Simulation summary

- Zr2TaTiO8 in C222: optPBE-vdW net spin moment 0.08 μB per atom
- germanium (Ge) in P-3m1, substitutional Ta, 1 out of 36: HSE06 (remark: doubtful: the k-mesh, or the interpolation on it, may be too coarse) calculated electronic gap between occupied and empty levels 0.197 eV, total spin moment m_s of the cell 3 μ_B, maximum local spin moment 1.061 μ_B